Computed values

OH-terminated a-SiO2, 4.1 OH/nm², etch step (*O)3Si(OH) + HF(g) + NH3(g) → (*O)3SiF + H2O(g) + NH3(g) (HF replacing OH, with NH3 as the proton's relay), Si site with initial Si–O bond lengths of 1.60, 1.63, 1.64 and 1.64 Å, cell area 1.45 nm²
functional: HSE06-D3(BJ)//r2SCAN+rVV10
remark: r2SCAN+rVV10 missed its lab check on barriers; a higher saddle may lie on the way; one patch of a glass that a learned potential made; one site of one small amorphous model; the surface is metastable, as it has a lower form
activation energy E_a, referenced to the adsorbed state: 0.99 eV
energy of the TS referenced to the separated reactants: -0.77 eV
activation energy of the reverse reaction, measured from an intermediate: 0.31 eV
highest overall barrier between any state and a later state, with the desorption step counted: 1.54 eV

low-density amorphous InGaZnO4 (5.53 g/cm³), O atom (of a hydroxyl; neighbours Ga at 1.87 Å (which has 3 O), In at 2.18 Å (5 O); H at 0.984 Å; 0.98 Å from the defect) at an O vacancy holding two H (charge +2; as one H on metal and a hydroxyl; the missing O was bonded to 3 In and 1 Ga; nearest metals Ga at 1.9 Å, In at 2.3 Å, In at 2.4 Å, In at 2.6 Å and In at 3.5 Å)
functional: r²SCAN
remark: such values missed their lab check; a learned potential made the glass; includes a lasting rearrangement of the glass
¹⁷O QCC (C_Q): 7.25 MHz
EFG asymmetry parameter η: 0.46